Calculated properties

Task: estimate the r2SCAN+SOC result for an Ag(Pd) center in Rh2Pd [P-3m1, trigonal] (substitution level 1/9).
Answer: density of states within about 0.4 eV of the Fermi level 1.502 states/eV per atom